Relaxed structures from a DFT study of Nb on Hf's site near the interface of amorphous HfO2 on amorphous SiO2

They can include metastable forms and reference structures, such as a clean host or a free molecule. Learned potentials proposed many of the starting structures, and made any amorphous part.

A periodic cell (Hf79NbO300Si70, charge +1), relaxed in HSE06:
450
Lattice="11 11 0 -11 11 0 0 0 24.3671" pbc="T T T"
O -3.998 14.696 0.066
O 7.04 14.682 0.08
Hf -2.951 7.363 0.155
Hf -7.657 10.776 0.209
Nb 3.282 10.791 0.189
Si -3.041 13.382 0.17
Si 7.991 13.365 0.187
Hf -3.001 18.368 0.16
O 1.314 14.172 0.532
O 1.197 3.273 0.563
O 0.752 8.739 0.569
O 0.836 19.764 0.62
Hf -6.665 7.595 0.88
Hf 4.303 7.62 0.89
O -4.008 12.275 0.916
O 7.018 12.252 0.926
O -1.703 2.798 1.087
O -1.714 13.815 1.051
Hf -0.451 15.629 1.134
Hf -0.413 4.615 1.151
O -4.753 8.019 1.206
O 6.195 8.056 1.218
O 1.682 11.22 1.172
O -9.31 11.279 1.294
O -1.97 8.742 1.407
Hf -0.234 10.413 1.386
O -2.018 19.702 1.423
Hf -0.135 21.456 1.434
O -2.273 5.849 1.52
Hf -3.773 10.088 1.468
Hf 7.287 10.111 1.517
O -2.271 16.815 1.478
O -7.49 9.305 1.841
O 3.495 9.365 1.801
O 3.926 11.925 1.774
O -6.99 11.917 1.855
O 9.013 11.143 1.996
O -2.044 11.154 1.964
Hf -8.737 13.129 2.057
Hf 2.133 13.068 2.135
O 0.655 5.854 2.29
O 0.653 16.818 2.283
O 3.43 6.742 2.464
O -6.853 14.402 2.525
O 3.436 17.713 2.454
O 4.118 14.382 2.55
O 0.134 12.298 2.741
Hf -5.354 12.97 2.698
Hf 5.626 12.982 2.691
O 0.137 1.337 2.896
O -5.165 10.816 2.931
O 5.8 10.829 2.906
O 0.182 9.134 2.998
O -3.615 14.008 2.968
O 7.346 14.018 2.971
O 0.183 20.126 3.01
Hf -1.768 1.887 3.118
Hf -1.769 12.877 3.09
O -1.194 4.113 3.227
Hf -3.098 4.97 3.235
Hf 1.586 7.612 3.224
O -1.192 15.108 3.214
Hf -3.098 15.962 3.23
Hf 1.616 18.615 3.211
O -3.48 9.142 3.299
O 7.525 9.172 3.334
O 1.478 3.434 3.401
Hf -1.69 8.289 3.419
Hf -1.68 19.301 3.431
Hf -7.278 10.463 3.478
Hf 3.716 10.457 3.491
O 1.426 14.375 3.453
O -5.013 5.521 3.635
O -5.015 16.512 3.622
Hf 4.015 5.117 3.68
Hf 4.024 16.116 3.682
O -8.451 12.025 3.9
O 2.493 11.97 3.92
Hf 0.388 4.966 4.329
O -2.663 6.678 4.346
Hf 0.379 15.967 4.332
O -2.665 17.68 4.321
O -0.097 7.092 4.394
O -8.247 8.757 4.423
O 2.772 8.768 4.394
O -2.805 11.595 4.36
O 8.166 11.606 4.373
O -0.09 18.086 4.388
O 2.186 5.982 4.582
O -5.645 12.709 4.628
O 5.32 12.694 4.617
O 2.19 16.961 4.565
Hf -4.336 10.112 4.846
Hf 6.647 10.137 4.866
Hf 1.129 1.958 4.994
Hf 1.144 12.965 5.095
O -0.966 13.312 5.142
O -0.994 2.319 5.162
O -6.326 10.179 5.198
O 4.66 10.188 5.21
O 3.889 3.903 5.311
O -1.718 9.091 5.314
O 3.887 14.897 5.322
O -1.702 20.086 5.328
O -3.343 4.434 5.436
O -3.339 15.436 5.422
O -4.855 8.186 5.457
O 6.14 8.197 5.452
O 4.488 6.304 5.555
O 4.482 17.3 5.565
Hf -4.446 6.241 5.707
O -10.709 11.161 5.703
O 0.301 11.159 5.747
Hf -4.443 17.251 5.693
O 1.285 3.87 5.812
O 1.288 14.887 5.836
O -0.812 5.291 6.021
O -0.816 16.29 6.013
Hf -6.882 8.384 6.129
Hf 4.113 8.379 6.127
Hf -1.791 11.321 6.081
Hf 9.207 11.333 6.083
Hf -1.166 7.291 6.216
Hf -1.149 18.296 6.221
Hf -6.543 13.216 6.341
Hf 4.473 13.23 6.36
Hf -1.904 3.613 6.581
Hf 2.757 5.152 6.582
O -8.565 12.649 6.611
O 2.454 12.661 6.648
Hf -1.908 14.612 6.568
Hf 2.767 16.159 6.592
O -3.699 10.661 6.685
O 7.304 10.655 6.698
O -2.939 6.794 7.068
O 0.466 8.023 7.123
O -2.605 12.83 7.137
O -2.934 17.797 7.053
O 0.478 19.039 7.125
O 8.387 12.83 7.151
O -8.22 9.718 7.338
O 2.769 9.718 7.34
Hf 0.81 10.058 7.308
Hf 0.828 21.08 7.256
O 3.155 7.021 7.433
O 3.162 18.025 7.446
O -6.104 11.573 7.527
O 4.898 11.576 7.531
O -5.068 13.893 7.585
O 5.94 13.9 7.598
O -1.211 10.327 7.788
O 9.809 10.325 7.774
O 3.442 3.689 7.924
O 5.076 8.749 7.878
O -5.918 8.752 7.887
O 3.446 14.697 7.942
O 0.012 3.054 8.004
O 1.271 5.501 8.028
O 0.028 14.049 8.007
O 1.27 16.509 8.025
O -5.155 5.779 8.077
O -5.149 16.779 8.061
Hf -4.226 11.989 8.224
Hf 6.777 11.986 8.239
Hf 1.838 2.253 8.502
O -2.189 4.261 8.476
Hf 1.845 13.256 8.546
O -2.18 15.264 8.459
O -10.103 11.471 8.703
O 0.888 11.481 8.73
Hf 1.689 7.401 8.793
Hf 1.685 18.413 8.793
Hf -6.964 10.345 8.939
Hf 4.037 10.338 8.939
Hf -3.194 17.044 8.947
Hf -3.197 6.043 8.96
Hf -0.166 4.635 9.234
Hf -5.873 15.014 9.233
Hf -0.164 15.634 9.231
O -1.187 17.504 9.231
O -1.196 6.499 9.259
Hf -6.087 7.376 9.331
Hf 4.914 7.371 9.324
Hf 5.128 15.018 9.253
O 0.442 8.946 9.548
O -7.659 12.282 9.499
O 3.348 12.272 9.512
O 3.199 8.487 9.649
O 6.099 10.448 9.578
O -4.893 10.457 9.58
O -2.563 12.146 9.642
O 8.44 12.127 9.645
O 0.437 19.94 9.576
O -7.803 8.491 9.654
Hf 10.099 10.815 9.746
O -4.058 7.611 9.805
O 6.941 7.612 9.785
Hf -0.922 10.845 9.757
O 3.816 5.787 9.914
O 3.82 16.788 9.936
O -5.02 13.217 10.04
O 5.979 13.213 10.047
O -4.11 4.634 10.193
O -4.11 15.636 10.176
O 1.4 3.545 10.265
O 1.397 14.543 10.288
O 1.089 6.281 10.496
O 1.085 17.263 10.483
O -1.927 9.287 10.648
Hf -3.021 13.921 10.591
Hf 7.985 13.914 10.581
O 9.076 9.271 10.654
O -1.15 3.707 10.882
Hf -0.577 7.696 10.886
O -1.151 14.71 10.885
Hf -0.584 18.67 10.883
Hf -3.942 9.362 10.992
Hf 7.062 9.351 10.984
O -6.996 14.644 11.001
O 3.996 14.638 11.014
O -0.166 0.918 11.152
O -0.186 11.93 11.177
O -5.87 8.342 11.282
O 5.129 8.333 11.275
O -7.089 10.59 11.251
O 3.904 10.58 11.263
Hf -6.798 12.671 11.391
Hf 4.197 12.664 11.404
Hf 2.614 5.072 11.454
Hf 2.613 16.08 11.456
O -2.042 17.619 11.836
Hf 0.286 2.635 11.888
O -2.009 6.665 11.894
Hf 0.28 13.641 11.921
O 7.349 10.887 12.145
Si -6.816 9.311 12.197
Si 4.193 9.3 12.202
O -3.649 10.891 12.166
O -8.619 12.9 12.343
O 2.374 12.896 12.358
O -3.136 13.435 12.446
O 7.861 13.431 12.436
O 0.363 7.945 12.566
O 0.364 18.815 12.572
O 1.054 4.373 12.949
O 7.269 8.186 12.941
O -5.553 12.564 12.897
O 5.448 12.554 12.902
O 3.505 5.896 13.016
O -3.734 8.214 12.976
O -8.09 8.717 12.987
O 2.946 8.701 13.03
Si 7.012 12.179 13.038
O 1.016 15.366 13.011
O 3.502 16.925 13.004
Si -3.991 12.188 13.054
Si -2.587 7.074 13.321
Si -2.616 18.009 13.27
O -5.785 9.738 13.407
O 5.237 9.725 13.401
O 0.331 1.971 13.777
Si -9.161 12.439 13.837
O 0.334 12.94 13.803
O -9.114 10.861 13.944
Si 1.851 12.433 13.859
O 1.959 10.859 13.992
Si 0.071 7.639 14.113
Si 6.192 8.649 14.125
O -3.309 16.805 14.081
Si 0.048 18.576 14.124
O -1.328 4.182 14.237
O -3.262 5.878 14.158
Si -4.82 8.685 14.151
O -1.531 7.823 14.298
Si -8.748 9.369 14.334
O -1.56 18.737 14.262
Si 0.265 4.587 14.401
Si 4.344 6.035 14.383
O -5.626 7.33 14.435
O 5.393 7.291 14.391
Si 2.314 9.363 14.384
O -1.348 15.178 14.378
Si 4.338 17.063 14.373
Si 0.253 15.567 14.483
O 0.445 6.169 14.619
O -3.547 11.919 14.584
O 7.473 11.898 14.558
O -5.946 15.594 14.633
O 5.093 15.64 14.585
O 0.441 17.146 14.722
O 0.986 8.659 14.949
O -8.194 13.115 14.912
O 2.814 13.136 14.922
O 0.926 19.666 14.909
Si -2.566 4.773 15.124
Si -2.633 15.801 15.169
O -3.919 9.398 15.288
O 7.09 9.355 15.264
O -7.666 9.351 15.521
O 3.392 9.344 15.584
O -3.751 3.827 15.721
Si 7.655 10.833 15.732
Si -3.269 10.852 15.74
O 3.478 17.293 15.743
O 0.731 3.919 15.793
O 3.534 6.331 15.773
O -3.79 14.823 15.775
O 0.729 14.885 15.867
Si 5.636 14.935 15.943
Si -5.409 14.889 15.997
O -1.705 10.912 16.199
O 4.99 13.481 16.242
O 9.177 10.898 16.301
O -6.065 13.431 16.301
O -1.833 5.437 16.398
Si -7.62 12.989 16.413
Si 3.454 13.015 16.396
O -2.032 16.644 16.409
O 0.268 1.48 16.818
O 0.387 12.416 16.873
Si -7.628 9.953 17.012
O 6.734 11.248 16.98
O -7.946 11.52 16.973
O 3.231 11.539 16.974
Si 0.879 2.98 17.094
Si 3.375 9.954 17.076
O -4.021 11.264 17.099
Si 4.294 6.231 17.209
Si 0.954 13.935 17.151
O -5.954 15.786 17.25
O 5.094 15.836 17.196
Si 4.185 17.188 17.204
O 2.477 2.937 17.368
O 5.532 7.257 17.398
Si -0.933 11.643 17.435
O 2.557 13.936 17.383
O -5.749 7.36 17.518
O -6.145 9.874 17.532
Si 10.002 11.685 17.459
O 4.763 9.705 17.799
Si -2.083 5.72 17.958
O -8.555 9.064 17.982
O 2.322 9.156 18.003
Si -2.021 16.763 18.01
O -3.415 6.549 18.118
Si -4.797 10.365 18.167
Si 6.159 10.355 18.171
O -1.79 12.792 18.218
O 9.13 12.826 18.239
O 3.057 17.434 18.341
O 0.134 3.502 18.442
O 3.223 6.616 18.356
O -0.847 6.562 18.529
O 7.075 9.072 18.529
O 0.232 14.423 18.522
O -0.684 17.516 18.5
Si -4.568 7.501 18.608
Si 6.517 7.555 18.643
O -4.009 9.017 18.592
O -0.603 10.556 18.594
O 10.433 10.64 18.623
O -3.237 17.599 18.57
O -2.214 15.313 18.669
O -2.312 4.352 18.774
Si -1.27 14.085 19.05
Si 2.638 18.853 19.044
Si -1.326 3.121 19.056
Si 2.591 7.947 19.057
O 5.995 11.299 19.448
O -5.062 11.256 19.468
O 1.209 7.555 19.715
O 1.264 18.633 19.801
Si -0.334 7.225 19.893
Si -0.278 18.24 19.881
O -5.033 7.06 20.1
O 5.833 7.251 20.075
Si -1.121 10.2 20.089
Si 9.918 10.216 20.102
O -7.277 8.334 20.162
O -1.122 8.598 20.247
O -1.099 19.607 20.183
O 3.554 8.463 20.271
O -2.599 10.774 20.372
O 8.438 10.778 20.401
Si -4.008 11.502 20.648
Si 7.033 11.519 20.643
O -1.324 2.874 20.671
O -1.37 13.882 20.667
O -3.835 13.087 20.79
O 7.211 13.1 20.812
O -0.515 6.173 21.117
Si -6.235 7.509 21.088
Si 4.65 7.609 21.102
O -0.514 17.2 21.109
O -0.139 10.892 21.183
O -0.107 21.874 21.22
Si -2.63 2.853 21.636
Si -2.69 13.864 21.613
O 3.898 6.29 21.659
O 3.951 17.244 21.684
O -3.161 4.324 22.021
O -4.669 10.925 21.99
O 6.334 10.933 21.962
O -3.247 15.329 21.991
O -5.582 8.451 22.257
O 5.33 8.491 22.309
O 0.984 1.873 22.6
O 1.034 7.527 22.639
Si 0.382 11.354 22.625
O 0.942 12.887 22.555
Si -0.334 6.59 22.671
Si -10.575 11.337 22.662
O 5.236 15.213 22.662
O -5.844 15.252 22.673
Si -0.362 17.603 22.669
O 0.984 18.554 22.667
O 2.561 4.128 22.763
Si 3.83 5.17 22.84
O 2.656 15.047 22.762
Si 3.906 16.117 22.859
Si -4.853 9.702 22.988
Si 6.082 9.755 22.985
O -9.265 10.301 22.983
O 1.692 10.313 22.96
O -2.496 13.065 23.029
O 8.549 13.045 23.05
Si -4.352 15.637 23.146
Si -4.286 4.625 23.153
O -1.572 7.461 23.158
O -1.628 18.439 23.159
Si 2.007 13.733 23.444
Si 1.96 2.815 23.505
O -4.204 6.15 23.581
Si 1.536 8.722 23.56
O -4.263 17.159 23.594
Si 1.585 19.706 23.584
O -0.226 5.35 23.715
O -0.224 16.349 23.699
O -7.815 8.619 23.845
O -3.488 9.332 23.776
O 7.413 9.378 23.824
O 3.137 12.573 23.801
O 3.141 8.735 23.878
O 10.469 11.048 23.902
O -0.568 11.07 23.868
O -7.904 12.823 24.103
O 3.856 5.986 24.227
O 5.126 10.394 24.169
O -5.715 10.264 24.261
O 3.936 16.907 24.258

A periodic cell (Hf79NbO300Si70, net moment 1 μB), relaxed in HSE06:
450
Lattice="11 11 0 -11 11 0 0 0 24.3671" pbc="T T T"
O -3.971 14.687 0.079
O 7.021 14.682 0.059
Hf -2.961 18.35 0.149
Hf -2.973 7.362 0.157
Hf -7.718 10.766 0.232
Nb 3.351 10.801 0.235
Si -3.019 13.371 0.187
Si 7.99 13.38 0.182
O 0.759 19.705 0.472
O 1.18 3.278 0.562
O 1.225 14.257 0.559
O 0.869 8.761 0.665
Hf -6.684 7.61 0.885
Hf 4.349 7.626 0.887
O -3.989 12.26 0.926
O 7.037 12.264 0.936
O -1.699 2.818 1.072
Hf -0.412 4.643 1.149
O -1.701 13.803 1.07
Hf -0.406 15.618 1.142
O -4.777 8.015 1.213
O 6.269 8.015 1.229
O -9.416 11.26 1.268
O 1.721 11.281 1.289
Hf -0.208 21.324 1.284
O -1.994 8.71 1.417
Hf -0.138 10.468 1.44
O -1.961 19.722 1.393
O -2.285 5.836 1.507
Hf -3.743 10.091 1.487
Hf 7.272 10.094 1.48
O -2.267 16.825 1.482
O 3.494 9.329 1.834
O 4.029 11.933 1.845
O -7.587 9.282 1.866
O -7.048 11.894 1.874
O -2.001 11.143 1.984
O 9.05 11.149 1.962
Hf -8.801 13.106 2.075
Hf 2.272 13.132 2.07
O 0.656 5.888 2.281
O 0.659 16.852 2.286
O 3.446 6.739 2.458
O -6.823 14.392 2.512
O 4.161 14.398 2.535
O 3.452 17.708 2.468
Hf -5.364 12.961 2.695
Hf 5.672 12.975 2.704
O -5.187 10.802 2.923
O 5.851 10.818 2.927
O 0.143 12.329 2.861
O 0.216 20.1 2.945
O 0.198 1.509 2.96
O 0.177 9.167 3.031
O -3.632 14.01 2.965
O 7.394 14.03 2.979
Hf -1.74 1.893 3.093
Hf -1.77 12.879 3.1
O -1.163 4.137 3.227
Hf -3.078 4.981 3.242
Hf 1.615 7.656 3.185
O -1.188 15.118 3.214
Hf -3.103 15.963 3.205
Hf 1.644 18.618 3.227
O -3.481 9.151 3.313
O 7.561 9.163 3.3
O 1.588 3.517 3.412
Hf -1.679 8.31 3.419
O 1.474 14.428 3.404
Hf -1.653 19.292 3.415
Hf -7.295 10.461 3.496
Hf 3.736 10.478 3.479
O -4.998 5.52 3.648
O -5.022 16.509 3.62
Hf 3.993 5.097 3.659
Hf 4.037 16.114 3.69
O -8.462 12.016 3.925
O 2.555 12.032 3.904
Hf 0.41 5.012 4.319
Hf 0.388 15.977 4.319
O -2.656 17.676 4.307
O -2.649 6.692 4.351
O -0.082 7.12 4.389
O 2.764 8.788 4.414
O -2.83 11.602 4.364
O 8.202 11.602 4.351
O -0.074 18.099 4.4
O -8.251 8.759 4.463
O 2.202 6.014 4.583
O -5.652 12.699 4.629
O 5.361 12.708 4.629
O 2.201 16.97 4.58
Hf 6.68 10.12 4.844
Hf -4.345 10.121 4.851
Hf 1.12 1.999 4.991
Hf 1.129 12.968 4.998
O -0.992 13.318 5.148
O -1.002 2.336 5.184
O -6.333 10.181 5.211
O 4.688 10.188 5.197
O 3.897 3.912 5.323
O -1.723 9.107 5.322
O 3.888 14.898 5.322
O -1.695 20.085 5.308
O -3.333 4.447 5.447
O 6.155 8.195 5.436
O -3.343 15.435 5.414
O -4.855 8.191 5.464
O 4.494 6.313 5.562
O 4.489 17.3 5.572
Hf -4.44 6.247 5.712
O -10.71 11.185 5.694
O 0.291 11.167 5.695
Hf -4.445 17.247 5.659
O 1.282 3.898 5.816
O 1.282 14.875 5.811
O -0.804 5.314 6.015
O -0.815 16.293 6.007
Hf -6.88 8.38 6.136
Hf 4.123 8.385 6.114
Hf -1.798 11.334 6.074
Hf 9.207 11.372 6.08
Hf -1.161 7.31 6.21
Hf -1.157 18.296 6.213
Hf -6.546 13.22 6.341
Hf 4.458 13.215 6.342
Hf -1.891 3.637 6.581
Hf 2.765 5.169 6.581
O -8.565 12.663 6.617
O 2.434 12.651 6.612
Hf -1.912 14.618 6.556
Hf 2.756 16.157 6.584
O -3.701 10.662 6.693
O 7.312 10.675 6.682
O -2.943 17.788 7.045
O -2.93 6.801 7.073
O 0.468 8.049 7.127
O -2.615 12.836 7.143
O 0.463 19.048 7.128
Hf 0.83 10.087 7.245
O 8.38 12.857 7.158
Hf 0.822 21.091 7.238
O 2.78 9.721 7.332
O 3.159 7.032 7.438
O -8.23 9.712 7.351
O -6.113 11.574 7.533
O 4.899 11.571 7.525
O 3.162 18.02 7.451
O -5.075 13.893 7.592
O 5.919 13.896 7.591
O -1.189 10.328 7.768
O 9.81 10.341 7.764
O 3.437 3.699 7.936
O 5.083 8.75 7.877
O -5.922 8.755 7.895
O 3.431 14.695 7.933
O 0.025 3.064 8.018
O 1.27 5.516 8.029
O 0.02 14.053 8.004
O 1.256 16.522 8.018
O -5.148 5.781 8.072
O -5.168 16.775 8.087
Hf -4.23 11.986 8.224
Hf 6.775 11.993 8.229
Hf 1.843 2.257 8.502
O -2.175 4.269 8.488
Hf 1.839 13.254 8.502
O -2.182 15.27 8.452
O -10.1 11.473 8.695
O 0.899 11.469 8.7
Hf 1.681 7.418 8.786
Hf 1.678 18.425 8.787
Hf -6.973 10.344 8.943
Hf 4.035 10.342 8.931
Hf -3.205 17.038 8.938
Hf -3.193 6.044 8.962
Hf -0.157 4.643 9.248
Hf -5.876 15.014 9.239
Hf 5.127 15.015 9.238
Hf -0.171 15.639 9.222
O -1.191 6.506 9.261
Hf -6.091 7.374 9.331
Hf 4.912 7.374 9.322
O -1.207 17.502 9.261
O -7.664 12.28 9.511
O 3.342 12.278 9.496
O 3.196 8.493 9.648
O 0.434 8.944 9.586
O -4.905 10.455 9.584
O 6.105 10.451 9.578
O -2.566 12.122 9.639
O 8.439 12.129 9.646
O 0.429 19.95 9.578
O -7.807 8.488 9.662
Hf -0.902 10.811 9.737
Hf 10.103 10.819 9.739
O -4.063 7.61 9.803
O 6.941 7.605 9.799
O 3.812 5.791 9.931
O 3.823 16.783 9.927
O -5.026 13.211 10.047
O 5.98 13.212 10.042
O -4.111 4.628 10.186
O -4.103 15.624 10.179
O 1.403 3.551 10.292
O 1.396 14.551 10.265
O 1.086 6.274 10.489
O 1.086 17.285 10.49
O 9.069 9.281 10.648
Hf -3.022 13.903 10.582
Hf 7.99 13.913 10.583
O -1.928 9.275 10.656
O -1.146 3.704 10.897
Hf -0.581 7.678 10.894
O -1.158 14.704 10.872
Hf -0.584 18.686 10.892
Hf -3.942 9.359 10.983
Hf 7.059 9.359 10.985
O -6.999 14.643 11.014
O 3.997 14.638 11.002
O -0.166 0.925 11.149
O -0.172 11.92 11.144
O 3.908 10.587 11.248
O -5.873 8.34 11.285
O 5.13 8.338 11.281
O -7.105 10.584 11.268
Hf 2.612 5.081 11.445
Hf -6.803 12.669 11.394
Hf 4.2 12.667 11.386
Hf 2.609 16.073 11.445
Hf 0.292 2.631 11.909
O -2.033 6.629 11.867
Hf 0.28 13.636 11.879
O -2.014 17.658 11.908
Si -6.814 9.305 12.207
Si 4.183 9.308 12.192
O -3.655 10.884 12.162
O 7.341 10.881 12.172
O 2.374 12.891 12.337
O -8.619 12.893 12.364
O -3.144 13.427 12.441
O 7.862 13.425 12.44
O 0.366 7.832 12.585
O 0.36 18.932 12.575
O -5.561 12.557 12.902
O 5.44 12.563 12.896
O 1.012 4.361 13.009
O 3.497 5.927 13
O -3.729 8.197 12.957
O 7.262 8.213 12.982
O -8.057 8.698 13.037
O 2.911 8.718 12.988
Si -3.999 12.18 13.046
Si 7.001 12.184 13.05
O 1.042 15.368 12.951
O 3.496 16.89 13.015
Si -2.61 7.028 13.295
Si -2.594 18.074 13.33
O -5.775 9.732 13.411
O 5.209 9.738 13.406
O 0.333 1.933 13.795
Si 1.831 12.437 13.83
O 0.322 12.964 13.769
Si -9.152 12.424 13.858
O -9.057 10.849 13.994
O 1.887 10.86 13.958
O -3.302 5.827 14.115
Si 0.053 7.582 14.135
Si -4.818 8.655 14.129
Si 0.065 18.628 14.12
Si 6.172 8.685 14.15
O -1.343 15.175 14.235
O -3.272 16.88 14.169
O -1.553 7.76 14.284
Si 2.263 9.367 14.34
O -1.536 18.821 14.309
O -1.354 4.174 14.379
Si 4.328 6.065 14.369
O -5.618 7.294 14.383
O 5.366 7.33 14.437
Si -8.693 9.356 14.39
Si 0.252 15.577 14.401
Si 4.34 17.034 14.377
Si 0.248 4.563 14.475
O -3.554 11.905 14.575
O 7.434 11.922 14.586
O -5.918 15.642 14.588
O 5.058 15.596 14.627
O 0.432 17.158 14.628
O 0.431 6.143 14.72
O 0.947 8.656 14.927
O -8.188 13.113 14.931
O 2.792 13.128 14.903
O 0.984 19.645 14.958
Si -2.575 15.77 15.127
Si -2.629 4.8 15.182
O -3.932 9.361 15.279
O 7.066 9.401 15.293
O 3.355 9.354 15.521
O -7.619 9.345 15.595
O 3.46 6.296 15.735
Si -3.369 10.839 15.748
Si 7.718 10.855 15.741
O -3.764 14.831 15.73
O -3.791 3.822 15.778
O 0.711 14.906 15.795
O 3.533 17.325 15.769
O 0.73 3.877 15.858
Si -5.377 14.942 15.948
Si 5.589 14.886 15.991
O 9.286 10.918 16.185
O -1.845 10.903 16.312
O 4.925 13.431 16.291
O -6.016 13.485 16.25
O -2.011 5.617 16.432
Si -7.547 13.006 16.404
Si 3.368 12.995 16.403
O -1.832 16.426 16.398
O 0.253 12.473 16.835
O 0.382 1.409 16.869
Si 3.375 9.96 17.011
O -4.284 11.247 17.007
O -7.757 11.534 16.999
O 3.042 11.524 16.955
Si 0.95 2.93 17.142
Si -7.629 9.946 17.09
O 6.98 11.263 17.109
Si 0.864 13.975 17.1
Si 4.16 6.195 17.199
O -5.926 15.846 17.196
O 5.044 15.778 17.246
Si 4.302 17.227 17.201
O 2.552 2.93 17.383
O -5.452 7.246 17.375
Si 10.058 11.639 17.426
O 2.463 13.935 17.366
O 5.217 7.378 17.512
Si -1.02 11.687 17.473
O 4.846 9.9 17.563
O -6.241 9.68 17.81
Si -2.014 5.75 18.031
O 2.44 9.071 17.971
O -8.682 9.151 18.02
Si -2.108 16.725 17.95
O -3.46 17.53 18.072
O -1.791 1.79 18.216
Si -4.85 10.338 18.192
Si 6.21 10.366 18.183
O -1.891 12.836 18.241
O 3.031 6.44 18.335
O 0.119 14.504 18.447
O 3.24 17.615 18.352
O 0.23 3.421 18.512
O -0.681 6.507 18.525
O -3.923 9.058 18.531
O -0.896 17.597 18.522
O -3.237 6.586 18.571
Si -4.484 7.541 18.635
Si 6.41 7.497 18.593
O 6.99 9.005 18.584
O 10.372 10.54 18.576
O -0.602 10.644 18.641
O -2.212 4.305 18.702
O -2.325 15.364 18.779
Si 2.633 7.866 19.04
Si -1.262 3.074 19.057
Si -1.345 14.129 19.061
Si 2.592 18.931 19.064
O 5.963 11.241 19.497
O -5.028 11.257 19.485
O 1.206 18.5 19.686
O 1.26 7.667 19.802
Si -0.273 7.246 19.899
Si -0.343 18.22 19.89
O 5.956 7.049 20.086
O -5.19 7.228 20.052
O 3.728 8.341 20.147
Si -1.102 10.211 20.124
Si 9.899 10.209 20.092
O -1.115 8.601 20.191
O -7.462 8.439 20.292
O -1.083 19.609 20.272
O -2.585 10.761 20.438
O 8.415 10.754 20.413
O -1.339 2.855 20.672
Si -3.993 11.497 20.682
Si 7.008 11.489 20.685
O -1.354 13.88 20.673
O -3.815 13.083 20.811
O 7.195 13.074 20.807
O -0.472 6.213 21.134
Si 4.763 7.514 21.081
Si -6.344 7.596 21.111
O 10.913 10.939 21.128
O -0.547 17.153 21.098
O -0.115 10.868 21.229
Si -2.653 2.846 21.625
Si -2.664 13.851 21.634
O 3.942 6.261 21.685
O 3.914 17.279 21.686
O -3.203 4.315 21.99
O -4.691 10.941 22.015
O 6.327 10.941 22.031
O -3.214 15.318 22.008
O 5.434 8.459 22.234
O -5.631 8.483 22.285
O 0.99 1.885 22.583
Si -10.572 11.35 22.593
O 0.973 12.88 22.586
O 1.026 18.512 22.561
Si -0.328 6.639 22.692
O 1.02 7.585 22.702
Si 0.429 11.336 22.667
O -5.812 15.219 22.685
O 5.197 15.235 22.651
Si -0.339 17.576 22.65
O 2.587 4.12 22.788
O 2.603 15.098 22.773
Si 3.87 5.147 22.875
O -9.277 10.295 22.913
Si 3.871 16.146 22.857
Si -4.893 9.726 23.021
Si 6.129 9.701 23.009
O 1.738 10.318 22.994
O -2.471 13.049 23.046
O 8.54 13.055 23.044
Si -4.315 4.627 23.136
O -1.599 7.478 23.154
Si -4.324 15.624 23.155
O -1.579 18.436 23.15
Si 1.955 2.815 23.516
Si 1.967 13.793 23.495
Si 1.582 19.687 23.482
O -4.218 6.15 23.565
Si 1.621 8.741 23.624
O -4.229 17.152 23.574
O -0.225 5.386 23.721
O -0.203 16.343 23.698
O -7.838 8.628 23.838
O 3.23 8.653 23.837
O -3.524 9.345 23.797
O 7.503 9.335 23.787
O 10.433 11.028 23.791
O -0.525 11.061 23.909
O -7.932 12.802 24.12
O 3.094 12.76 24.06
O 3.925 5.947 24.266
O 5.262 10.22 24.3
O -5.768 10.276 24.284
O 3.919 16.93 24.26
